Calculated properties

With GGA-PBEsol, we obtain for Al5As4Sb (space group I-4m2) a frequency of the lowest Γ-point optical mode (negative values denote imaginary frequencies) of 57.51 cm⁻¹.
Calculations on CuC$_2$N$_2$Te$_2$ (space group P$\bar{1}$, No. 2) with rVV10 yield a frequency of the lowest Γ-point optical mode (negative values denote imaginary frequencies) of -33.94 cm⁻¹.
With r2SCAN+D3(BJ), we obtain for CeNI (space group P4/nmm, No. 129) a frequency of the lowest Γ-point optical mode (negative values denote imaginary frequencies) of 59.08 cm⁻¹.
Calculations on NbTa$_5$C$_4$ (space group P4/m, No. 83) (under an applied pressure of 6 GPa) with r2SCAN+SOC yield an average DOS within approximately ±0.2 eV of the Fermi level of 0.378 states/eV per atom.
With mTASK, we obtain for GaAlSc$_2$N$_4$ (space group C2/m, No. 12) a calculated direct gap E$_g$,dir of 2.725 eV.
Calculations on Sc$_2$MgCSb (space group P4/mmm, No. 123) with GGA-PBEsol (remark: without LO-TO splitting) yield a highest Γ-point phonon frequency of 602 cm⁻¹.
With r²SCAN, we obtain for Zn$_2$InPdBa (space group I4mm, No. 107) an average DOS within approximately ±0.2 eV of the Fermi level of 0.534 states/eV per atom, a direction-averaged Drude plasma frequency of 3.876 eV, an in-plane Drude plasma frequency of 3.965 eV, a free-carrier plasma energy in the c direction of 3.691 eV, a bulk resistivity × MFP, directional mean of 21.91 10⁻¹⁶ Ω m² and a (ρλ)_ab of 22.29 10⁻¹⁶ Ω m².
With optB88-vdW, we obtain for Pt$_2$TiCaGe (space group I$\bar{4}$m2, No. 119) an average DOS within approximately ±0.2 eV of the Fermi level of 0.743 states/eV per atom.
With MACE-MPA-0 (machine-learned potential), we obtain for Zr$_3$SiSe (space group Cmcm, No. 63) (biaxially strained by +0.8% in the (001) plane) a cell volume per atom of 20.7 Å³/atom.
With DFT-LDA, we obtain for MgCuP (space group F-43m) an electron effective mass of 0.46 mₑ.
With HSE, we obtain for In$_3$P$_2$Sb (space group Cm, No. 8) (remark: doubtful: the gap is so narrow that the bands may be inverted) an electron effective mass of 0.05 mₑ.
With vdW-DF-cx, we obtain for Ta$_5$Sc (space group P$\bar{6}$2m, No. 189) an average DOS within approximately ±0.2 eV of the Fermi level of 1.233 states/eV per atom.
With MACE-MPA-0 (machine-learned potential), we obtain for NiCaPN (space group P4/nmm, No. 129) (remark: without LO-TO splitting) a highest Γ-point phonon frequency of 918 cm⁻¹.
Calculations on AlCu$_2$Sr (space group R$\bar{3}$m, No. 166) with vdW-DF2 yield a frequency of the lowest Γ-point optical mode (negative values denote imaginary frequencies) of 78.79 cm⁻¹.
With GGA-PBEsol, we obtain for RbCO$_3$ (space group R$\bar{3}$c, No. 167) (biaxially strained by -3.6% in the (11$\bar{2}$0) plane) a calculated band gap of 0.00 eV.
Calculations on InScN$_2$ (space group P4/nmm, No. 129) with rSCAN yield an electron effective mass of 0.35 mₑ.
Calculations on BaSrZnGe (space group R3m) with r2SCAN+D3(BJ) (remark: doubtful: it includes the strain energy of another functional's geometry) yield a formation enthalpy of -0.45 eV/atom.
With BLYP, we obtain for MgAuCa$_2$ (space group P4/mmm, No. 123) (with the lattice vectors of Ca$_2$AuAg) an average DOS within approximately ±0.2 eV of the Fermi level of 0.814 states/eV per atom and a mean carrier speed at the Fermi energy of 4.651 10⁵ m/s.
With PBEsol+DMFT, we obtain for VZr$_3$C$_4$ (space group Cmmm, No. 65) (with the lattice vectors of Zr$_3$TaC$_4$) a largest lasting magnetic moment of any d shell in the paramagnetic regime of 0.233 μ_B, a maximum short-time (τ = 0) d-shell moment of 1.751 μ_B and an effective mass enhancement of 1.141.
Calculations on MgSr$_2$Sb$_2$ (space group Cmc2$_1$, No. 36) (-2.4% strain along the [001] axis, no transverse cell relaxation) with r2SCAN+SOC yield a strain-induced change in total energy of 2.420 meV/atom and a σ (uniaxial, tension positive) of -0.938 GPa.
Calculations on Mo$_3$Ta (space group Fm$\bar{3}$m, No. 225) with r²SCAN yield a frequency of the lowest Γ-point optical mode (negative values denote imaginary frequencies) of 191.3 cm⁻¹.
With vdW-DF, we obtain for In$_4$NPAs$_2$ (space group Amm2, No. 38) (remark: doubtful: it includes the strain energy of another functional's geometry) a formation enthalpy of -0.02 eV/atom.
Calculations on antiperovskite Sr3SnO (space group Pm-3m) with LAK yield a cell volume per atom of 28.1 Å³/atom.
Calculations on ZnAgRbS$_2$ (space group C2/c, No. 15) with r²SCAN yield an ε$_s$ of 13.3.
Calculations on Nb$_4$Zr$_4$SiGe$_3$ (space group I4mm, No. 107) with GGA-PBEsol yield a calculated band gap of 0.00 eV.
Calculations on Zn$_3$HgS$_3$Te (space group P3m1, No. 156) with QSGW yield a calculated direct gap E$_g$,dir of 1.292 eV.
With HISS, we obtain for AlCuAgIr (space group F$\bar{4}$3m, No. 216) a frequency of the lowest Γ-point optical mode (negative values denote imaginary frequencies) of 136.1 cm⁻¹.
Calculations on Cu$_2$AgPt (space group I4/mmm, No. 139) with EAM (force field) yield a stiffness matrix element C44 of 78.07 GPa, a Poisson's ratio ν$_H$ in the Hill approximation of 0.357, a longitudinal wave velocity of the polycrystalline aggregate of 3.911 km s⁻¹, a polycrystalline transverse sound velocity of 1.843 km s⁻¹ and a Debye temperature derived from elastic moduli of 259.3 K.
Calculations on Ag$_3$ScAs$_2$O$_8$ (space group C2/m, No. 12) (under uniaxial strain of +1% in the [010] direction) with r2SCAN+D3(BJ)-ATM+SOC yield a calculated band gap of 1.41 eV.
With r²SCAN, we obtain for Zn$_2$Cd$_2$MgS$_5$ (space group Imm2, No. 44) (biaxially strained by -1% in the (001) plane) a strain-induced change in total energy of 0.926 meV/atom and a mean in-plane stress σ$_∥$ (positive = tensile) of -0.671 GPa.
With MS0, we obtain for CuSc$_2$Si$_2$ (space group P4/mbm, No. 127) an average DOS within approximately ±0.2 eV of the Fermi level of 0.494 states/eV per atom.
Calculations on SiSn (space group Pmma, No. 51) (biaxially strained by +3.6% in the (001) plane) with r²SCAN yield a cell volume per atom of 28.1 Å³/atom.